| formula | symmetry | functional | remark | result |
|---|---|---|---|---|
| orthorhombic Li3Ti3Nb5Co8Si8 | Amm2 | DFT-r2SCAN | - | bulk modulus 187 GPa |
| triclinic NaLi3Mo6Se8 | P1 | DFT-r2SCAN | - | magnetic moment 0.0 μB per atom |
| (001)-oriented orthorhombic Ti2O3F2 surface | Cmmm | DFT-r2SCAN | may be polar | surface energy 1.8 J/m² |
| (021)-oriented monoclinic La2Mo3O12 surface | C2/c | DFT-r2SCAN | - | surface energy 0.5 J/m² |